Computed values

With GGA-PBEsol, we obtain for the P_Sc substitutional defect at the Al$_{3}$Sc(111)/Ru(0001) coincidence-lattice interface (one solute atom per 0.87 nm², matched at 3:13 surface cells, rotated by 16.1°, Ru strained by 2.7% and 2.7%) (remark: the same calculation in r2SCAN missed its lab check; an idealized interface, with no sites tried inside the Ru; the conductor would break within itself first) an effect of solute on work of separation, per solute atom, Rice-Wang (positive = cohesion-enhancing, negative = embrittling), Al$_{3}$Sc-side fracture surface carrying the solute of 0.85 eV. With optB88-vdW//rev-vdW-DF2, we obtain for CH$_{2}$CCHCC_ads → CHCCHCC_ads + H_ads on aluminum-terminated NiAl(100) (remark: not checked against measurements) a ΔE$_{rxn}$ (species adsorbed separately) of -0.39 eV.